{"compound": "Mg3PbSe4", "space_group": "P-43m", "method": "PBEsol", "C44 [GPa]": 3.78, "ν_H": 0.449, "v_L (polycrystal) [km s⁻¹]": 3.403, "speed of sound (shear waves, polycrystal) [km s⁻¹]": 1.034, "θ_D from elastic constants [K]": 114.1}
{"compound": "B2 MgY", "space_group": "Pm-3m", "method": "r2SCAN", "electron-phonon resistivity at 300 K [micro-ohm cm]": 31}
{"compound": "AlB3N4", "space_group": "P-43m", "system": "+3.38% shear strain between [110] and [001]", "method": "PBEsol", "average nearest-neighbor distance [angstrom]": 1.618, "d_min(B–first shell) [angstrom]": 1.593, "longest B–neighbour distance in the first coordination sphere [angstrom]": 1.643}
{"compound": "B2PSb", "space_group": "R3m, no. 160", "system": "biaxial ε_∥ = +2%, (0001) plane", "method": "PBEsol", "bulk modulus [GPa]": 112}
{"compound": "Al2PAs", "space_group": "P3m1, no. 156", "system": "biaxial ε_∥ = -1.2%, (11-20) plane", "method": "HSE06", "theoretical E_g^dir [eV]": 2.618}
{"compound": "Mo2CAl", "space_group": "P-6m2, no. 187", "method": "SevenNet-l3i5 (machine-learned potential)", "remark": "without LO-TO splitting", "highest optical phonon frequency at Γ [cm^-1]": 537}
{"compound": "sulvanite Cu3NbSe4", "space_group": "P-43m", "method": "PBEsol", "orientationally averaged effective hole mass (harmonic average) [mₑ]": 0.581}
{"compound": "VNbCN", "space_group": "R3m", "system": "on the lattice of TiNbCN", "method": "PBEsol", "in-plane ρλ product [10⁻¹⁶ Ω m²]": 7.898, "product of resistivity and electron mean free path along the c direction [10⁻¹⁶ Ω m²]": 17.25}
{"compound": "SnSi3", "space_group": "P3m1, no. 156", "system": "biaxial ε_∥ = -2.4%, (0001) plane", "method": "RPBE", "volume [Å³ per atom]": 24}
{"compound": "CaCu5-type YCu5", "method": "PET-OMAD-S (machine-learned potential)", "remark": "without LO-TO splitting", "highest optical phonon frequency at Γ [cm^-1]": 271}
{"compound": "rutile platinum(IV) oxide", "space_group": "P4_2/mnm, no. 136", "method": "PBEsol", "softest optical mode frequency at q = 0 (negative if unstable) [cm^-1]": -209.9}
{"compound": "MoP2", "space_group": "P6/mmm", "method": "PBE", "electronic density of states near the Fermi level (within about 0.2 eV) [states/eV per atom]": 0.640, "⟨v_F⟩ [10⁵ m/s]": 5.552}